{"compound": "RhPt2Al3", "system": "(110) film, about 8 Å thick, with Cu for the outermost Al", "method": "PBEsol", "average DOS within approximately ±0.2 eV of the Fermi level [states/eV per atom]": 0.463}
{"compound": "V3CoNi2Si3", "space_group": "P3m1, No. 156", "system": "(11-20) surface plane, slab thickness = 7.4 Å", "method": "r2SCAN+rVV10", "γ_surf [J/m2]": 2.1}
{"compound": "HfV6Sn6", "space_group": "P6/mmm, No. 191", "system": "(10-11) surface plane, slab thickness = 8.3 Å", "method": "optB88-vdW", "average DOS within approximately ±0.2 eV of the Fermi level [states/eV per atom]": 0.731}
{"compound": "Ga4N2AsSb", "space_group": "P-4m2, No. 115", "system": "phosphorus substitutional on antimony, site fraction 1/4", "method": "HSE06", "remark": "doubtful", "ΔE_sub [eV]": -1.4}
{"compound": "SrRhNiGa2", "space_group": "I-4m2, No. 119", "method": "HSE06", "average DOS within approximately ±0.4 eV of the Fermi level [states/eV per atom]": 0.338}
{"compound": "Cd2Zn5Te7", "space_group": "R3m, No. 160", "system": "neutral missing tellurium atom (site 2 of 7), 42-atom cell, chemical potentials of the pure elements", "method": "TM", "remark": "doubtful: it includes the strain energy of another functional's geometry", "formation energy [eV]": 3.2}
{"compound": "ScAgSn", "space_group": "P-6m2, No. 187", "system": "(11-20) surface plane, slab thickness = 9.3 Å", "method": "WC", "remark": "doubtful: it includes the strain energy of another functional's geometry", "γ_surf [J/m2]": 1.2}
{"compound": "FeBi2O6", "space_group": "P42/mnm, No. 136", "system": "arsenic substitutional on bismuth, site fraction 1/8", "method": "GAM", "remark": "doubtful: it includes the strain energy of another functional's geometry", "ΔE_sub [eV]": -0.2}
{"compound": "SiC", "space_group": "Amm2", "system": "neutral Si-on-C antisite (next to 1 C), 48-atom cell, C-rich", "method": "HSE06", "formation energy [eV]": 0.7}
{"compound": "Ca2SnSe4", "space_group": "Cmmm, No. 65", "system": "neutral tin self-interstitial, 28-atom cell, chemical potentials of the pure elements", "method": "BEEF-vdW", "remark": "doubtful: it includes the strain energy of another functional's geometry", "formation energy [eV]": -0.6}
{"compound": "C15 TaV2", "space_group": "Fd-3m, No. 227", "method": "r2SCAN+SOC", "average DOS within approximately ±0.4 eV of the Fermi level [states/eV per atom]": 1.257}
{"compound": "A-site-ordered perovskite YFe4Cu3O12", "system": "neutral missing iron atom, supercell of 40 atoms", "method": "r2SCAN", "average outward breathing displacement of the defect's nearest neighbours [Å]": 0.158, "maximum atomic displacement in the host lattice [Å]": 0.381}